compound  symmetry  method  result
Rb2Pu2F7  Cmmm  r²SCAN  minimum plutonium–fluorine bond distance d_min 2.41 Å; minimum rubidium–fluorine bond distance d_min 2.70 Å
Mn2Tl3Br2Cl5  I4/mmm, No. 139  r2SCAN+U+rVV10  minimum manganese–chlorine bond distance d_min 2.49 Å; minimum manganese–bromine bond distance d_min 2.66 Å; minimum thallium–bromine bond distance d_min 3.27 Å; minimum thallium–chlorine bond distance d_min 3.38 Å
LiTlCdO3  P21/m  r²SCAN  minimum lithium–oxygen bond distance d_min 2.06 Å; minimum thallium–oxygen bond distance d_min 2.21 Å; minimum cadmium–oxygen bond distance d_min 2.25 Å
PtFeTi2  P4/mmm, No. 123  r²SCAN  minimum titanium–iron bond distance d_min 2.60 Å; minimum titanium–platinum bond distance d_min 2.75 Å